Simulation summary

[DFT-r2SCAN] Cu4AuIn (space group C2/m, no. 12): mean distance from the Cu site to its 12 nearest neighbours = 2.716 Å